DFT results

We ran r²SCAN+rVV10 with HSE06 band edges on F-43m ZnS(110) on Pnma LaCrO3(001) and found that its valence offset (film less substrate) is 0.717 eV and its conduction offset (film less substrate) is -0.286 eV.

We ran r²SCAN+rVV10 with HSE06 band edges on CaO(100)/CaWO4(001) and found that its valence offset (film less substrate) is 2.22 eV and its conduction offset (film less substrate) is 1.95 eV.

We ran r²SCAN+rVV10 with HSE06 band edges on KCl(100)/Ba3P4(010) and found that its valence offset (film less substrate) is -4.37 eV and its conduction offset (film less substrate) is 1.16 eV.

We ran r²SCAN+rVV10 with HSE06 band edges on SrCN2(01-12)/cubic SrZrO3(100) and found that its valence offset (film less substrate) is 0.855 eV and its conduction offset (film less substrate) is 0.414 eV.

When Ge(110)/ScAl3N4(010) [wurtzite (11-20)] is calculated with r²SCAN+rVV10 with HSE06 band edges, the valence offset (film less substrate) is 2.94 eV and the conduction offset (film less substrate) is -1.43 eV.

When Fm-3m MgS(100) on 4H SiC(11-20) is calculated with r²SCAN+rVV10 with HSE06 band edges, the valence offset (film less substrate) is -1.50 eV and the conduction offset (film less substrate) is -0.810 eV.

We ran r²SCAN+rVV10 with HSE06 band edges on MgI2(0001)/CaMg2As2(0001) and found that its valence offset (film less substrate) is -3.58 eV and its conduction offset (film less substrate) is -1.28 eV.

When Xe(100)/Sr2Sn(001) is calculated with r²SCAN+rVV10 with HSE06 band edges, the valence offset (film less substrate) is -5.82 eV and the conduction offset (film less substrate) is 0.624 eV.

We ran r²SCAN+rVV10 with HSE06 band edges on NaCl(100)/tetragonal BaTiO3(100) and found that its valence offset (film less substrate) is -0.190 eV and its conduction offset (film less substrate) is 3.21 eV.

When Fm-3m YN(100) on Ia-3 Lu2O3(100) is calculated with r²SCAN+rVV10 with HSE06 band edges, the valence offset (film less substrate) is 2.39 eV and the conduction offset (film less substrate) is -2.26 eV.

We ran r²SCAN+rVV10 with HSE06 band edges on SrF2(110)/Zn3P2(100) and found that its valence offset (film less substrate) is -6.17 eV and its conduction offset (film less substrate) is 1.73 eV.

We ran r²SCAN+rVV10 with HSE06 band edges on MgI2(0001)/InSe(0001) (P6_3/mmc) and found that its valence offset (film less substrate) is -1.03 eV and its conduction offset (film less substrate) is 1.99 eV.